DFT results

r²SCAN+U gives a (041)-oriented orthorhombic Cu₂Rb₃O₅ surface (#63) a specific surface energy of 0.22 J m⁻².
r²SCAN predicts that a (104)-oriented orthorhombic Be₄CaCN₂ surface (#38) has a specific surface energy of 1.38 J m⁻².
r²SCAN gives the (112) surface of BaCO3 (Cmcm) a specific surface energy of 0.36 J m⁻².
r²SCAN+rVV10 gives a (101)-oriented orthorhombic CoBr₂ surface (#58) (remark: perhaps lowered by a distortion) a specific surface energy of 0.37 J m⁻².
r²SCAN predicts that a (211)-oriented cubic MgLiAs surface (#216) has a specific surface energy of 0.93 J m⁻².
r²SCAN+rVV10 gives a (101)-oriented orthorhombic SnCa₂S₄ surface (#55) a specific surface energy of 0.68 J m⁻².
GGA-PBEsol gives the (110) surface of ReTc3 (Pm-3n) a specific surface energy of 3.25 J m⁻².
r²SCAN gives a (310)-oriented cubic Zn₃MgO₄ surface (#221) a specific surface energy of 1.24 J m⁻².